Calculated properties

formula; symmetry; case; theory; remark; mean density of states in a window of roughly ±0.2 eV centred on EF [states/eV per atom]
PtTe; P42/mmc; (101)-oriented surface, 13.6-Å-thick slab; DFT-LDA; doubtful; 0.111
Ti4Al5; I4/mmm; (110)-oriented surface, 18.3-Å-thick slab; HISS; -; 0.521